Simulation summary

* AlKSeTe (#24), uniaxial [010] strain of +3.6%: mBEEF atomic volume 33.5 Å³/atom
* MgSSe$_{4}$Zn$_{4}$ (#160): DFT (r2SCAN) atomic volume 22.7 Å³/atom
* barium hexafluorotitanate (#166): r2SCAN+SOC atomic volume 14.3 Å³/atom
* As$_{4}$B$_{4}$InN (#160), (10$\bar{1}$0) in-plane biaxial strain of +1.2%: vdW-DF2 atomic volume 15.7 Å³/atom